1. atomic Br adsorbed on bare Ge(100), with buckled dimers (p(2×2)), coverage 0.78 per nm²: r²SCAN+rVV10 shortest interfacial Br-Ge bond, adsorbate Br to substrate Ge 2.35 Å